Computed values

| crystal | space group | case | functional | remark | result |
|---|---|---|---|---|---|
| AlV2C MAX phase | P63/mmc | - | rVV10 | - | density of states within about 0.2 eV of the Fermi level 0.586 states/eV per atom |
| rhombohedral perovskite CuLaO3 | - | -2.4% uniaxial strain parallel to [0001] | DFT-HSE06 | - | density of states within about 0.2 eV of the Fermi level 0.192 states/eV per atom |
| GaAlPN | Pmm2 | - | DFT-r2SCAN | - | density of states within about 0.2 eV of the Fermi level 0.031 states/eV per atom; shear modulus (Hill average) 74.13 GPa; Young's modulus (Hill average) 186.2 GPa; Poisson's ratio (Hill average) 0.256; Vickers hardness (empirical estimate) 11.19 GPa; longitudinal speed of sound in a polycrystal 7.618 km/s |
| Ag5Al | P4/mmm | - | DFT (LDA) | - | density of states within about 0.2 eV of the Fermi level 0.281 states/eV per atom |
| Zn3Au2IrZr3 | P-62m | at the lattice parameters of Zr3IrNi2Zn3 | r²SCAN+rVV10 | - | density of states within about 0.2 eV of the Fermi level 0.591 states/eV per atom |
| LaRu | Pm-3m | - | WC | - | density of states within about 0.2 eV of the Fermi level 0.775 states/eV per atom; Drude plasma energy (mean over directions) 5.905 eV; resistivity times mean free path, ρλ (mean over directions) 9.050 10⁻¹⁶ Ω m² |
| BaCa3Zn2 | P4mm | on the lattice of BaSr3Zn2 | DFT-PBEsol | doubtful | density of states within about 0.2 eV of the Fermi level 0.961 states/eV per atom |
| Y4As3Sb | Cmmm | - | DFT-HSE06 | - | density of states within about 0.2 eV of the Fermi level 0.072 states/eV per atom |
| EuLaPd2Sb2 | P-3m1 | - | HISS | - | density of states within about 0.2 eV of the Fermi level 0.242 states/eV per atom; spin polarisation near the Fermi level 3.35 %; largest spin moment on one atom 7.000 μB |
| AlCu2Pd | F-43m | - | DFT (LDA) | - | density of states within about 0.2 eV of the Fermi level 0.324 states/eV per atom; mean Fermi velocity 10.48 10⁵ m/s |
| InCu2 | Cmcm | +0.5% isotropic strain within the (001) plane | DFT-HSE06 | - | density of states within about 0.2 eV of the Fermi level 0.229 states/eV per atom; energy relative to the unstrained cell 0.246 meV/atom; mean in-plane stress, positive in tension 0.425 GPa |
| Sn2CoAuPd | P3m1 | - | r²SCAN+rVV10 | - | density of states within about 0.2 eV of the Fermi level 0.470 states/eV per atom |
| MoW2GeC4 | P3m1 | - | mBEEF | - | density of states within about 0.2 eV of the Fermi level 0.499 states/eV per atom |
| Al3Sc4 | P6/mmm | - | WC | - | density of states within about 0.2 eV of the Fermi level 1.288 states/eV per atom |
| Si7C | P-4m2 | - | rMS-RPBEl | - | density of states within about 0.2 eV of the Fermi level 0.028 states/eV per atom |
| SnPbGe2Te6 | P312 | +1% biaxial strain in the (0001) plane | r²SCAN+rVV10 | - | density of states within about 0.2 eV of the Fermi level 0.275 states/eV per atom; energy relative to the unstrained cell 1.454 meV/atom; mean in-plane stress, positive in tension 0.714 GPa |
| InY3O | Pm-3m | - | SG4 | - | density of states within about 0.2 eV of the Fermi level 0.562 states/eV per atom; shear modulus (Hill average) 53.05 GPa; Young's modulus (Hill average) 132.6 GPa; elastic constant C11 158.1 GPa; elastic constant C12 53.25 GPa; elastic constant C44 53.47 GPa |
| CoZr2Si2 | C2/m | -1% uniaxial strain parallel to [100] | rev-vdW-DF2 | - | density of states within about 0.2 eV of the Fermi level 0.713 states/eV per atom |
| PtPd3Sc2 | R-3m | - | DFT-PBEsol | - | density of states within about 0.2 eV of the Fermi level 0.721 states/eV per atom; shear modulus (Hill average) 66.53 GPa; Young's modulus (Hill average) 176.0 GPa; elastic constant C11 260.1 GPa; elastic constant C12 124.5 GPa; elastic constant C13 108.2 GPa |
| NbZrSe2Te2 | P2/m | - | HSE06+D3(BJ) | - | density of states within about 0.2 eV of the Fermi level 0.384 states/eV per atom; shear modulus (Hill average) 38.48 GPa; Young's modulus (Hill average) 90.39 GPa; Poisson's ratio (Hill average) 0.174 |
| PdNb3 | Pm-3n | - | HSE12s+SOC | - | density of states within about 0.2 eV of the Fermi level 0.945 states/eV per atom |
| AgCo3C | Pm-3m | - | TASK | - | density of states within about 0.2 eV of the Fermi level 0.510 states/eV per atom; spin polarisation near the Fermi level -55.52 %; largest spin moment on one atom 1.626 μB |
| Ti2MoGa | P4/mmm | - | DFT-r2SCAN | - | density of states within about 0.2 eV of the Fermi level 0.608 states/eV per atom; mean Fermi velocity 3.849 10⁵ m/s; shear modulus (Hill average) 60.83 GPa; Young's modulus (Hill average) 160.9 GPa; elastic constant C11 244.7 GPa; elastic constant C12 118.5 GPa |
| Nb3AsN | Pm-3m | - | DFT-PBEsol | - | density of states within about 0.2 eV of the Fermi level 0.346 states/eV per atom; shear modulus (Hill average) 85.69 GPa; Young's modulus (Hill average) 227.8 GPa; elastic constant C11 442.3 GPa; elastic constant C12 112.6 GPa; elastic constant C44 53.52 GPa |
| Ag2HgPbS2Se2 | Fmm2 | - | TASK | - | density of states within about 0.2 eV of the Fermi level 0.092 states/eV per atom |
| Ni2RuCa2 | Immm | - | r²SCAN+rVV10 | - | density of states within about 0.2 eV of the Fermi level 0.811 states/eV per atom |
| Cu4Pd | I4/m | - | OFR2 | - | density of states within about 0.2 eV of the Fermi level 0.322 states/eV per atom |
| TiW3N4 | P3m1 | - | DFT-HSE06 | - | density of states within about 0.2 eV of the Fermi level 0.354 states/eV per atom |
| InMg2N | P63/mmc | - | r²SCAN+D3(BJ) | - | density of states within about 0.2 eV of the Fermi level 0.252 states/eV per atom |
| Hf2PdIr | Fm-3m | on the lattice of Hf2MnIr | DFT-r2SCAN | - | density of states within about 0.2 eV of the Fermi level 0.685 states/eV per atom |
| SnTa2 | P63/mmc | - | DFT-HSE06 | - | density of states within about 0.2 eV of the Fermi level 0.603 states/eV per atom |
| Sc6Sn2O | Fm-3m | - | MGGAC | - | density of states within about 0.2 eV of the Fermi level 1.267 states/eV per atom |